Calculated properties

Compound  Symmetry  Case  Method  Remark  Isotropic ²⁷Al HFCC [MHz]  Axial part b of the aluminum-27 hyperfine interaction (A∥ = A_iso + 2b) [MHz]
θ-Al2O3  C2/m  F on O's site next to Ga on Al's site, charge 0, spin 1/2, on the Al site with 4 O at a mean 1.77 Å and the O site with 3 Al at a mean 1.83 Å, about Cs symmetry, nucleus: Al with 6 O at 1.82 to 2.02 Å, 3.25 Å from the atom with the most spin, mean of 2 alike  r²SCAN on HSE06 geometries  this charge is never the stable one; the isotropic part lacks core polarization  22.2  1.08
wurtzite AlN  P6₃mc, hexagonal  pair made of a Ge-on-Al substitution and a Zn-on-Al substitution, charge -1, spin 1/2, about C1 symmetry, nucleus: Al with 4 N at 1.89 to 1.90 Å, 5.22 Å from the atom with the most spin  DD-PBE0 on HSE06 geometries  this charge is never the stable one; the isotropic part lacks core polarization  13.7  0.45